First-principles data

a single Co adatom on Ru(0001) with a quarter monolayer of O by transition-state theory on PBEsol with r2SCAN+rVV10's prefactor (remark: not checked against measurements; functionals disagree on its spin; the added element's arrangement is assumed) -> k_hop per path along the easiest direction (T = 25 °C) 560000 s⁻¹, k_hop per path along the easiest direction (T = 100 °C) 1.2e+07 s⁻¹, k_hop per path along the easiest direction (T = 250 °C) 3.8e+08 s⁻¹, k_hop per path along the easiest direction (T = 400 °C) 2.6e+09 s⁻¹
non-crystalline In–Ga–Zn oxide with [In]:[Ga]:[Zn] = 10:1:1, O atom (bonded to 3 In; 3.36 Å from the defect) at an O vacancy with one H 3.6 Å away (charge -1; as H on metal; the missing O was bonded to 3 In and 1 Zn; the metals nearest to the vacant site are In at 1.7 Å, In at 2.0 Å, In at 2.3 Å, In at 3.5 Å and In at 3.9 Å) by HSE06 on r2SCAN geometries (remark: such values missed their lab check; a learned potential made the glass; it may ionize in a larger cell; metals trap two of the electrons, and in HSE06 such forms are almost never as stable as charge +1) -> ¹⁷O QCC (C_Q) 6.16 MHz
amorphous Ga-Zn oxide (Ga:Zn = 2:1), O atom (bonded to 2 Ga and 1 Zn; 3.57 Å from the defect) at an O vacancy holding two H (charge 0; as two H on metals; the missing O was bonded to 2 Ga and 2 Zn; nearest metals Zn at 1.7 Å, Ga at 2.0 Å, Ga at 2.2 Å, Zn at 2.4 Å and Zn at 3.5 Å) by r2SCAN (remark: not checked against measurements; a learned potential made the glass; with the core hole its sign may differ) -> initial-state contribution to the O 1s binding energy shift from the average over O atoms in the defect-free film 0.29 eV, initial-state O 1s core-level binding energy shift relative to the same atom in the defect-free structure 0.00 eV
bare wurtzite ZnO(10-10), band of the symmetric Hf-O stretch of O bonded to Hf and three Zn (mixed with the Zn-O stretch of O bonded to Hf and three Zn; one mode per cell) at the reacting site after the step HfCl4 → HfCl3* + Cl*, 1.3 nm² cell by PBEsol (remark: such values missed their lab check in r2SCAN+rVV10; the product may have lower forms) -> harmonic frequency 614 1/cm